Computed values

Task: estimate the mBEEF result for Ti8Fe3Ni (P422).
Answer: density of states within about 0.4 eV of the Fermi level 1.078 states/eV per atom

Task: estimate the DFT (r2SCAN) result for ScTeSe (P1).
Answer: density of states within about 0.4 eV of the Fermi level 0.345 states/eV per atom, highest zone-centre vibration of the computed cell 250.3 cm⁻¹ and energy of mixing from ScTe2 and ScSe2 in the Immm structure 29.52 meV/atom

Task: estimate the hybrid DFT (HSE06) result for Ca5NbO6 (C2/m) (remark: doubtful: a missing or small moment may come from starting with too little spin, or none).
Answer: density of states within about 0.4 eV of the Fermi level 0.211 states/eV per atom

Task: estimate the rVV10 result for Ge$_{4}$Te$_{4}$SSe$_{3}$ (No. 8).
Answer: density of states within about 0.4 eV of the Fermi level 0.435 states/eV per atom

Q: What does BLYP give for SrMg$_{6}$InGa (No. 99)?
A: The density of states within about 0.4 eV of the Fermi level is 0.424 states/eV per atom, the highest zone-centre vibration of the computed cell is 237.6 cm⁻¹ and the energy of mixing from SrMg6Ga2 and SrMg6In2 in the P4/mmm structure is 1.068 meV/atom.

Task: estimate the DFT (r2SCAN) result for Hf$_{3}$ZrGe$_{4}$Sb$_{4}$ (No. 107).
Answer: density of states within about 0.4 eV of the Fermi level 0.323 states/eV per atom

Q: What does HSE12s give for Cu$_{3}$Al (No. 123)?
A: The density of states within about 0.4 eV of the Fermi level is 0.217 states/eV per atom.

Task: estimate the TM result for PtNi$_{3}$Ge$_{2}$ (No. 99).
Answer: density of states within about 0.4 eV of the Fermi level 0.281 states/eV per atom

Task: estimate the DFT (r2SCAN) result for YTaAs (No. 139) (remark: doubtful).
Answer: density of states within about 0.4 eV of the Fermi level 0.552 states/eV per atom

Q: What does LDA+SOC give for HfSnPt3Se10 (P3m1) (at 1.5 GPa)?
A: The density of states within about 0.4 eV of the Fermi level is 0.212 states/eV per atom.

Q: What does rev-vdW-DF2 give for Hf$_{3}$Sc$_{5}$In (No. 44)?
A: The density of states within about 0.4 eV of the Fermi level is 1.416 states/eV per atom.

Task: estimate the SCAN+rVV10 result for Mo$_{10}$AlSn (No. 12).
Answer: density of states within about 0.4 eV of the Fermi level 0.791 states/eV per atom

Task: estimate the DFT (r2SCAN) result for Mo$_{3}$Al$_{2}$GaSb$_{3}$ (No. 42).
Answer: density of states within about 0.4 eV of the Fermi level 0.149 states/eV per atom, highest zone-centre vibration of the computed cell 335.0 cm⁻¹ and energy of mixing from MoAlSb and MoGaSb in the I4mm structure 1.921 meV/atom

Q: What does hybrid DFT (HSE06) give for Nb$_{10}$CoRh (No. 12) (+3% biaxial strain parallel to (100), zero out-of-plane strain)?
A: The density of states within about 0.4 eV of the Fermi level is 0.749 states/eV per atom, the energy relative to the unstrained cell is 38.27 meV/atom and the mean in-plane stress, positive in tension is 11.41 GPa.

Q: What does vdW-DF2 give for PbGeSi (No. 2)?
A: The density of states within about 0.4 eV of the Fermi level is 0.136 states/eV per atom.

Task: estimate the DFT (r2SCAN) result for Ni$_{9}$CuAg$_{2}$ (No. 12).
Answer: density of states within about 0.4 eV of the Fermi level 1.025 states/eV per atom, spin polarisation near the Fermi level -71.30 %, highest zone-centre vibration of the computed cell 279.6 cm⁻¹, largest spin moment on one atom 0.841 μB and energy of mixing from Ni3Cu and Ni3Ag in the R-3m structure 7.299 meV/atom